Al1 As2 Ga3 N2(010) slab in Cm, 8.9 Å film | DFT (PBEsol) | surface energy σ: 0.1 J/m^2